Within transition-state theory on ωB97M-V//r²SCAN+rVV10, the reaction [C2F3O2]* + MoO2Cl2 → Cl* + [C2F3O2]MoO2Cl at a full inhibitor layer of CF3COOH (bound by CF3COOH + OH* → C2O2F3* + H2O; 3.4 per nm²) on a-SiO$_2$ with an OH site density of 4.1 sites/nm² (1.45 nm² cell, gas at 10 Pa) (remark: not checked against measurements; one patch of a glass that a learned potential made; the slab has a lower form; with estimated vibrations) is found to have a log10 of the rate constant of the reaction from the adsorbed state in s⁻¹ (400 °C) of -1.0.